antimony dopant replacing silicon at site 1 of atomic plane 3 (coordinated by 4 Si) at the interface between silicon and amorphous Ni₀.₅₀Si₀.₅₀, sample 3 | a tunnelling model on r2SCAN (VASP, relaxed) | log10 of the specific contact resistivity in Ω·cm²: -9.43
Σ7(123) grain boundary of Mo with one S atom added in cavity no. 1 | r²SCAN | segregation energy per defect: -2.78 eV | grain boundary formation energy: -0.372 J m-2 | excess volume Vex: 0.745 Å | RA: 1.012 fΩ m²
oxygen on Sc(0001) at -2% strain | HSE06 (our DFT code) | Ead of O at 1/4 ML coverage: -6.67 eV | energy of adsorption of additional oxygen from 1/4 up to 1/2 monolayer coverage: -6.72 eV | adsorption energy of oxygen on increasing the coverage from 1/2 to 1 ML: -6.63 eV | ΔWF at 1/4 ML coverage: -0.24 eV
Cu Σ5(210) GB with O inserted into cavity 1 | PET-MAD (a learned potential) | segregation energy per defect: -0.972 eV | grain boundary formation energy: -0.12 J m-2 | excess volume Vex: 0.657 Å